Simulation summary

Calculations on ordered MnS₀.₅Te₀.₅ in #156 (on the lattice of Cd2STe) with DFT (PBEsol) (remark: doubtful) yield an electronic density of states near the Fermi level (within about 0.2 eV) of 0.286 states/eV per atom and a spin polarisation of the electronic states near the Fermi level of -41.94 %.
With r2SCAN meta-GGA, we obtain for Ni2NH in P-4m2 (remark: doubtful) an electronic density of states near the Fermi level (within about 0.2 eV) of 0.183 states/eV per atom.
With DFT (PBEsol), we obtain for tantalum vanadium carbide (Ta₂VC₃) in #164 an electronic density of states near the Fermi level (within about 0.2 eV) of 0.404 states/eV per atom.
Calculations on the Ti-Ta-W compound TiTa₂W₃ in #10 with DFT-LDA yield an electronic density of states near the Fermi level (within about 0.2 eV) of 1.004 states/eV per atom.
Calculations on SiSe2 in P63/mmc with r²SCAN+D3(BJ) (remark: doubtful: it relaxed to a cell whose proportions differ from the given one's by over 8%) yield an electronic density of states near the Fermi level (within about 0.2 eV) of 0.277 states/eV per atom and a total energy with respect to the Ibam structure of 524.7 meV per atom.
Calculations on MnCoPdNi in Pmm2 with DFT (PBE) yield an electronic density of states near the Fermi level (within about 0.2 eV) of 0.741 states/eV per atom, a mean Fermi speed of 3.014 10⁵ m/s, a spin polarisation of the electronic states near the Fermi level of -55.75 % and a largest single-site spin moment (m_max) of 3.382 μB.
With PBE+D4, we obtain for ordered In₀.₅Ga₀.₅As in #166 (-0.8% biaxial strain in the (0001) plane) an electronic density of states near the Fermi level (within about 0.2 eV) of 0.546 states/eV per atom, a mean Fermi speed of 7.745 10⁵ m/s, an E(ε) − E(0) of 0.591 meV per atom and a half-trace of the in-plane stress tensor (compression negative) of -0.576 GPa.
With DFT-LDA, we obtain for TiTaCN in #160 (on the lattice of TiWCN) an electronic density of states near the Fermi level (within about 0.2 eV) of 0.302 states/eV per atom and a mean Fermi speed of 7.295 10⁵ m/s.
Calculations on titanium monosilicide (TiSi) in #65 (+1.5% biaxial strain in the (010) plane) with DFT (PBEsol) yield an electronic density of states near the Fermi level (within about 0.2 eV) of 0.520 states/eV per atom, an E(ε) − E(0) of 3.551 meV per atom and a half-trace of the in-plane stress tensor (compression negative) of 2.582 GPa.
Calculations on B₂NAs in #160 (on the lattice of B2NP) with DFT (PBEsol) yield an electronic density of states near the Fermi level (within about 0.2 eV) of 0.085 states/eV per atom.
Calculations on yttrium nickel gallium carbide (YNi₂Ga₂C) in #139 with SCAN yield an electronic density of states near the Fermi level (within about 0.2 eV) of 0.440 states/eV per atom.
With rev-vdW-DF2, we obtain for CdSn2CuO4 in P4mm (at 1 GPa) (remark: doubtful) an electronic density of states near the Fermi level (within about 0.2 eV) of 0.123 states/eV per atom.
With LAK, we obtain for niobium titanium silicide (NbTi₃Si₄) in #6 an electronic density of states near the Fermi level (within about 0.2 eV) of 0.440 states/eV per atom.
Calculations on zirconium niobium molybdenum nitride (ZrNb₂MoN₄) in #8 with WC yield an electronic density of states near the Fermi level (within about 0.2 eV) of 0.321 states/eV per atom.
Calculations on HfWSbP in Imm2 with DFT (PBE) (remark: doubtful) yield an electronic density of states near the Fermi level (within about 0.2 eV) of 0.160 states/eV per atom.
Calculations on gold aluminum oxide (AuAlO₂) in #107 (at 8 GPa) with r²SCAN+rVV10 yield an electronic density of states near the Fermi level (within about 0.2 eV) of 0.363 states/eV per atom and a mean Fermi speed of 3.368 10⁵ m/s.
With DFT (PBE), we obtain for PtCoAl4 in P4/mmm an electronic density of states near the Fermi level (within about 0.2 eV) of 0.478 states/eV per atom.
With TPSS, we obtain for platinum palladium nickel germanide (PtPdNi₂Ge₄) in #6 (+2% biaxial strain in the (001) plane) (remark: doubtful: the average over energy may be far from the value at the Fermi level itself, and can even change the other way) an electronic density of states near the Fermi level (within about 0.2 eV) of 0.289 states/eV per atom.
Calculations on ordered Zr₀.₅Ti₀.₅Se₂ in #115 with DFT-LDA yield an electronic density of states near the Fermi level (within about 0.2 eV) of 0.150 states/eV per atom.
Calculations on the Ag-Al compound AgAl in #6 (+3% biaxial strain in the (001) plane, other dimensions held) with DFT-LDA yield an electronic density of states near the Fermi level (within about 0.2 eV) of 0.300 states/eV per atom.
Calculations on zinc lead tungsten oxide (ZnPb₂WO₅) in #156 with revTPSS yield an electronic density of states near the Fermi level (within about 0.2 eV) of 0.480 states/eV per atom.
With DFT (PBE), we obtain for lanthanum silver oxide (LaAgO₃) in #221 (at 5 GPa) an electronic density of states near the Fermi level (within about 0.2 eV) of 0.175 states/eV per atom.
With DFT (PBE), we obtain for TaOSe in #65 an electronic density of states near the Fermi level (within about 0.2 eV) of 0.503 states/eV per atom.
With r2SCAN meta-GGA, we obtain for ordered Sn₀.₅Ge₀.₁₂₅Si₀.₃₇₅ in #6 (-3% uniaxial strain along [010]) an electronic density of states near the Fermi level (within about 0.2 eV) of 0.076 states/eV per atom.